Calculated properties

When KTlGeTe3 [P-1] is calculated with r2SCAN+rVV10, the barycentre of the filled part of the Ge 4s band referenced to the valence band edge E$_v$ is -9.23 eV, the germanium 4p occupation number per atom is 2.5, the tellurium 5s occupation number per atom is 1.8, the barycentre of the filled part of the Te 5s band referenced to the valence band edge E$_v$ is -10.55 eV, the tellurium 5p occupation number per atom is 4.4 and the barycentre of the filled part of the Te 5p band referenced to the valence band edge E$_v$ is -1.95 eV.
We ran r2SCAN+rVV10 on K$_2$AgCeCl$_8$ [P$\bar{1}$] and found that its barycentre of the filled part of the Ce 4f band referenced to the valence band edge E$_v$ is -1.71 eV, its chlorine 3p occupation number per atom is 5.4 and its barycentre of the filled part of the Cl 3p band referenced to the valence band edge E$_v$ is -1.94 eV.